DFT results

Ba2AuN (R-3m)
functional: EV93
remark: doubtful
average ε$_{∞}$: 9.986
directionally averaged long-wavelength refractive index: 3.160

HgBe$_{2}$MgTe$_{4}$ (P$\bar{4}$2m, No. 111)
functional: DFT-PBEsol
remark: doubtful
average ε$_{∞}$: 8.928
directionally averaged long-wavelength refractive index: 2.988

CdHgZn2S4 (P-42m)
functional: DFT-PBEsol
remark: doubtful
average ε$_{∞}$: 7.200
directionally averaged long-wavelength refractive index: 2.683

Al$_{2}$MgSe$_{4}$ (P$\bar{4}$2m, No. 111)
functional: DFT-r2SCAN
average ε$_{∞}$: 4.936
directionally averaged long-wavelength refractive index: 2.222
n$_{e}$ − n$_{o}$: -0.077

TaKF$_{6}$ (P4$_{2}$/mcm, No. 132)
functional: DFT-r2SCAN
average ε$_{∞}$: 1.999
directionally averaged long-wavelength refractive index: 1.414
n$_{e}$ − n$_{o}$: 0.006

AlTaSeCl$_{4}$ (C2, No. 5), in the unit cell of TaGaSeCl$_{4}$
functional: DFT-PBEsol
remark: doubtful
average ε$_{∞}$: 6.916
directionally averaged long-wavelength refractive index: 2.630

ZnCdSn3O8 (Cm)
functional: r²SCAN+D3(BJ)
average ε$_{∞}$: 3.940
directionally averaged long-wavelength refractive index: 1.985

Na2AgI3 (Immm)
functional: DFT (LDA)
average ε$_{∞}$: 4.561
directionally averaged long-wavelength refractive index: 2.136

KLiO (Cmce), +1.5% shear strain between [100] and [010]
functional: DFT-PBEsol
average ε$_{∞}$: 3.087
directionally averaged long-wavelength refractive index: 1.757

Al$_{2}$SrB$_{2}$O$_{7}$ (R32, No. 155)
functional: DFT-r2SCAN
average ε$_{∞}$: 2.367
directionally averaged long-wavelength refractive index: 1.538
n$_{e}$ − n$_{o}$: -0.068

Cd$_{3}$LiRbO$_{4}$ (Cm, No. 8)
functional: DFT-PBEsol
remark: doubtful
average ε$_{∞}$: 5.224
directionally averaged long-wavelength refractive index: 2.286

CO$_{2}$ (C2, No. 5)
functional: r²SCAN+D3(BJ)
average ε$_{∞}$: 2.690
directionally averaged long-wavelength refractive index: 1.640
measured: CO2 (solid, Pa-3): refractive index 1.41 (at 589 nm)

IrRbTe$_{2}$ (P6$_{3}$/mmc, No. 194), in the unit cell of CsIrTe$_{2}$
functional: DFT-PBEsol
remark: doubtful
average ε$_{∞}$: 13.13
directionally averaged long-wavelength refractive index: 3.624

Sn$_{2}$ZrHfO$_{8}$ (C2, No. 5)
functional: DFT-r2SCAN
average ε$_{∞}$: 4.617
directionally averaged long-wavelength refractive index: 2.149